First-principles data

adsorbate-free amorphous HfO$_2$, reaction Ru(tmm)(CO)3 → RuC7H6O3* (in which its C bonds to the surface's O; Ru(tmm)(CO)3 = tricarbonyl(trimethylenemethane)ruthenium), 1.19 nm² of surface per supercell
functional: rev-vdW-DF2//r2SCAN+rVV10
remark: r2SCAN+rVV10 missed its lab check on barriers; one patch of a glass that a learned potential made; the adsorbed molecule has a nearly broken bond
transition-state energy relative to the adsorbed state: 0.21 eV